Calculated properties

Compound & Space group & Case & Theory & Result \\
\hline
TlAgMg$_3$Te$_5$ & P1 & - & HSE06 & theoretical least direct gap 1.57 eV; theoretical band gap with spin-orbit coupling 1.33 eV \\
TiVB$_3$ & Cmcm & (0 1 0) facet & PBEsol & surface energy 4.09 J/m² \\